* In₄GaP₃As₂ [R3m]: PBEsol volume 25.4 Å³/atom
* PbPtS4 [P-3m1], on the lattice of SnPtS4: PBE+D3(BJ) (remark: without LO-TO splitting) top optical phonon 321 cm-1
* half-Heusler TiPtGe [F-43m]: LAK volume 18.0 Å³/atom
* Ga₅InP₆ [P3m1], same cell size and shape as Ga₅InAs₆: LDA hole mass (harmonic mean over directions) 0.122 m_e
* Li₄I₃Cl [Pm3̄m]: PET-MAD-S 1.6+D3(BJ) (machine-learned potential) energy of formation -1.68 eV/atom
* rhombohedral BaTiO₃, uniaxially strained by -1% along [0001]: PBE energy relative to the unstrained cell 0.957 meV/atom, uniaxial stress, positive in tension -2.027 GPa
* Hf₂Zr₃VN₆ [C2], uniaxially strained by +1.5% along [010]: PBEsol volume 11.3 Å³/atom
* Hf2IrAgSn2 [R3m], -0.8% uniaxial strain along [1-100]: PBE (remark: doubtful) mean electron mass 0.43 m_e